First-principles data

DFT-HSE06 predicts that triclinic AuP10 in P-1 has a calculated least direct gap of 1.59 eV, a calculated band gap with spin-orbit coupling of 1.52 eV and a calculated least direct gap with spin-orbit coupling of 1.59 eV.